the gas-phase oxidative addition RuCl2(CO)2 + SiH2Cl2 → Ru(SiH2Cl)Cl3(CO)2 was studied in ωB97X-V (remark: a species has a lower, rearranged form; a species is a high-lying triplet, not what would really form), where its Hirshfeld charge on the Ru in the product equals 0.36 e.